Computed values

[r²SCAN+rVV10] bare Mo(110), surface Mo atom (bonded to 10 Mo, and to Hf of the adsorbate; 0.1 Å above the adsorbate-free surface's top heavy atom) beside intact adsorbed HfCp2Me2, coverage 0.89 per nm² (remark: partly dissociated, with a bond stretched by over 18%; at best metastable, as a reacted form is lower): lower end of the Mo–Mo bond-length range = 2.68 Å, max. Mo-Mo bond distance = 3.15 Å, length of the Mo-Hf bond to the adsorbed species = 3.43 Å